Calculated properties

Measurements on KI (rock-salt, Fm-3m) at ambient pressure find a melting point of 682 °C.
Task: estimate the DFT-r2SCAN result for KI in #225 (pressure: 1.5 GPa).
Answer: hole effective mass mh* harmonically averaged over directions 0.963 mₑ and melting point 1191 K